DFT results

Task: estimate the HSEsol result for Ga15Al16Si2As31 [R3m, No. 160].
Answer: computed electronic band gap 0.41 eV

Q: What does r²SCAN give for Ca2Al2O5 [Pbam]?
A: The computed electronic band gap is 3.64 eV.

Task: estimate the HSE result for Hg4BeSe5 [I-4, No. 82].
Answer: computed electronic band gap 0.61 eV

Q: What does HSE give for GdZr6TaO16 [P1, No. 1]?
A: The computed electronic band gap is 5.00 eV.

Task: estimate the r²SCAN result for TiTe4 [P4/mcc, No. 124].
Answer: computed electronic band gap 0.00 eV

Q: What does HSE give for Y4MnS7 [Cm, No. 8]?
A: The computed electronic band gap is 1.82 eV.

Task: estimate the r2SCAN+rVV10 result for Al2(TeO3)3 [P63/m, No. 176].
Answer: computed electronic band gap 3.92 eV

Task: estimate the r2SCAN+rVV10 result for MgGa2SiAs4 [I-42m, No. 121].
Answer: computed electronic band gap 1.22 eV

Q: What does G0W0 with spin-orbit coupling give for Mg15Ti16RuO48 [R3, No. 146]?
A: The computed electronic band gap is 2.56 eV.

Task: estimate the r²SCAN result for KSc12Hf6C8N7Cl6 [P31m, No. 157].
Answer: computed electronic band gap 0.00 eV

Q: What does HSE give for Sr3TaF11 [Fmmm, No. 69]?
A: The computed electronic band gap is 6.93 eV.

Q: What does HSE give for BaHgTe2 [I4/mcm, No. 140]?
A: The computed electronic band gap is 1.74 eV.

Q: What does r2SCAN+rVV10 give for NdRhO3 [P21/m, No. 11] (remark: 4f levels left out)?
A: The computed electronic band gap is 0.95 eV.

Task: estimate the GGA-PBEsol result for Hf4TaGe3 [I4/mcm, No. 140].
Answer: computed electronic band gap 0.00 eV

Q: What does r²SCAN give for TaNi12CuZn2 [I4/mmm, No. 139]?
A: The computed electronic band gap is 0.00 eV.

Task: estimate the HSE result for Na3Al2(PO4)3 [Ia-3d, No. 230].
Answer: computed electronic band gap 7.55 eV